Computed values

silicon (Si) by PBE => polycrystalline longitudinal sound velocity 8.686 km/s, polycrystalline transverse sound velocity 5.228 km/s, Debye temperature from elastic wave velocities 628.7 K; vs expt.: longitudinal speed of sound 9050 m/s (average value), transverse speed of sound 5.34 km/s, Debye temperature 645 K (single crystal, 280 K)